{"formula": "a-SiO2 with CH3 bonded to surface Si at 4.1 groups/nm²", "case": "Hf atom (in HfI3; bonded to 3 I, and to O of the surface) of reacted HfI4 (split into HfI3 (on O) and I (on Si)), coverage 0.69 per nm²", "xc": "PBEsol ΔSCF on r2SCAN+rVV10 geometries", "remark": "not checked against measurements; one small patch, and a learned potential made the glass; other products may be lower; less sure for a transition metal in a compound", "core-level Hf 4f7/2 binding-energy shift (relative to Hf bonded to 4 I in gaseous HfI4) [eV]": -1.20}
{"formula": "clean monoclinic HfO2(-111) slab", "case": "surface Hf atom (bonded to 6 O, and to O of the adsorbate; 1.3 Å below the adsorbate-free surface's top heavy atom; one of 2 alike) beside reacted HCOOH (split into CHO2 (on Hf) and H (on O)), coverage 0.76 per nm²", "xc": "HSE06 ΔSCF on r2SCAN+rVV10 geometries", "remark": "its lab check passed, but had no case like this; other products may be lower; less sure for a transition metal in a compound", "core-level Hf 4f7/2 binding-energy shift (relative to the substrate's own line) [eV]": 0.12}
{"formula": "O-covered Ir(111) (0.25 ML, fcc sites, 2×2)", "case": "Hf atom (bonded to 4 N, and to O and Ir of the surface) of intact adsorbed Hf(NMe2)4, coverage 0.98 per nm²", "xc": "r2SCAN ΔSCF on r2SCAN+rVV10 geometries", "remark": "not checked against measurements; less sure for a transition metal in a compound", "core-level Hf 4f7/2 binding-energy shift (relative to Hf bonded to 4 N in gaseous Hf(NMe2)4, after adding the adsorbate-free surface's work function) [eV]": 0.74, "initial-state part of the Hf 4f7/2 shift (relative to Hf bonded to 4 N in gaseous Hf(NMe2)4, after adding the adsorbate-free surface's work function) [eV]": 2.67, "final-state (screening) part of the Hf 4f7/2 shift (relative to Hf bonded to 4 N in gaseous Hf(NMe2)4, after adding the adsorbate-free surface's work function) [eV]": -1.93}
{"formula": "clean α-Al2O3(0001)", "case": "Hf atom (bonded to 4 I, and to 3 O of the surface) of intact adsorbed HfI4, coverage 0.73 per nm²", "xc": "r2SCAN ΔSCF on r2SCAN+rVV10 geometries", "remark": "not checked against measurements; at best metastable, as a reacted form is lower; less sure for a transition metal in a compound", "core-level Hf 4f7/2 binding-energy shift (relative to Hf bonded to 4 I in gaseous HfI4) [eV]": -0.82, "initial-state part of the Hf 4f7/2 shift (relative to Hf bonded to 4 I in gaseous HfI4) [eV]": -0.11, "final-state (screening) part of the Hf 4f7/2 shift (relative to Hf bonded to 4 I in gaseous HfI4) [eV]": -0.71}
{"formula": "Si(100)-(2×1) with every dimer capped by one OH and one H, the OH groups aligned on one side of the row", "case": "Hf atom (in C6H16HfN2; bonded to 2 N, and to 2 O of the surface) of the adsorbed product of the step O-H* + O-Hf(NEtMe)3* → (O)2Hf(NEtMe)2* + HNEtMe (earlier: Hf(NEtMe)4 binds at O-H and loses NEtMe as HNEtMe), coverage 0.85 per nm²", "xc": "HSE06 ΔSCF on r2SCAN+rVV10 geometries", "remark": "not checked against measurements; the product may have lower forms; less sure, as electrons probably drifted into a level that the hole pulls down; less sure for a transition metal in a compound", "core-level Hf 4f7/2 binding-energy shift (relative to Hf bonded to 4 N in gaseous Hf(NEtMe)4) [eV]": 0.13}
{"formula": "bare Ge(100), with buckled dimers (p(2×2))", "case": "Hf atom (in Cl3Hf; bonded to 3 Cl, and to 2 Ge of the surface) of the adsorbed product of the step HfCl4 → HfCl3* + Cl*, coverage 0.78 per nm²", "xc": "r2SCAN ΔSCF on r2SCAN+rVV10 geometries", "remark": "not checked against measurements; the product may have lower forms; less sure, as electrons probably drifted into a level that the hole pulls down; less sure for a transition metal in a compound", "core-level Hf 4f7/2 binding-energy shift (relative to Hf bonded to 4 Cl in gaseous HfCl4) [eV]": -2.86, "final-state (screening) part of the Hf 4f7/2 shift (relative to Hf bonded to 4 Cl in gaseous HfCl4) [eV]": -2.63}
{"formula": "ZrO2(-111) (monoclinic, hydroxylated, bridging OH at 4.5 nm⁻²)", "case": "Hf atom (in C12H33HfN4; bonded to 4 N, and to 2 O of the surface) of reacted Hf(NEtMe)4 (turned into C12H33HfN4 (with H from the slab, on O and Zr)), coverage 0.75 per nm²", "xc": "HSE06 ΔSCF on r2SCAN+rVV10 geometries", "remark": "not checked against measurements; other products may be lower; less sure for a transition metal in a compound", "core-level Hf 4f7/2 binding-energy shift (relative to Hf bonded to 4 N in gaseous Hf(NEtMe)4) [eV]": 0.58}
{"formula": "hydroxylated β-Ga2O3(010), with 5.8 terminal OH and 5.8 bridging OH per nm²", "case": "Hf atom (in C9H24HfN3; bonded to 3 N, and to 3 O of the surface) of the adsorbed product of the step O-H* + Hf(NEtMe)4 → O-Hf(NEtMe)3* + HNEtMe, coverage 0.73 per nm²", "xc": "r2SCAN ΔSCF on r2SCAN+rVV10 geometries", "remark": "not checked against measurements; the product may have lower forms; less sure for a transition metal in a compound", "core-level Hf 4f7/2 binding-energy shift (relative to Hf bonded to 4 N in gaseous Hf(NEtMe)4) [eV]": -0.12, "initial-state part of the Hf 4f7/2 shift (relative to Hf bonded to 4 N in gaseous Hf(NEtMe)4) [eV]": 0.64, "final-state (screening) part of the Hf 4f7/2 shift (relative to Hf bonded to 4 N in gaseous Hf(NEtMe)4) [eV]": -0.76}
{"formula": "bare Mo(110)", "case": "Hf atom (bonded to 10 C and 2 Cl, and to 2 Mo of the surface) of intact adsorbed HfCp2Cl2, coverage 0.89 per nm²", "xc": "r2SCAN ΔSCF on r2SCAN+rVV10 geometries", "remark": "not checked against measurements; at best metastable, as a reacted form is lower; less sure for a transition metal in a compound", "core-level Hf 4f7/2 binding-energy shift (relative to Hf bonded to 2 Cl and 10 C in gaseous HfCp2Cl2, after adding the adsorbate-free surface's work function) [eV]": -1.21, "initial-state part of the Hf 4f7/2 shift (relative to Hf bonded to 2 Cl and 10 C in gaseous HfCp2Cl2, after adding the adsorbate-free surface's work function) [eV]": 1.36, "final-state (screening) part of the Hf 4f7/2 shift (relative to Hf bonded to 2 Cl and 10 C in gaseous HfCp2Cl2, after adding the adsorbate-free surface's work function) [eV]": -2.57}
{"formula": "gaseous tetrakis(dimethylamido)hafnium (Hf(NMe2)4)", "case": "Hf atom (bonded to 4 N), isolated molecule", "xc": "r2SCAN ΔSCF on r2SCAN+rVV10 geometries", "remark": "its lab check passed, but lacked some of these elements; less sure for a transition metal in a compound", "core-level Hf 4f7/2 binding-energy shift (relative to Hf bonded to 4 Cl in gaseous HfCl4) [eV]": -4.07, "initial-state part of the Hf 4f7/2 shift (relative to Hf bonded to 4 Cl in gaseous HfCl4) [eV]": -3.68, "final-state (screening) part of the Hf 4f7/2 shift (relative to Hf bonded to 4 Cl in gaseous HfCl4) [eV]": -0.39}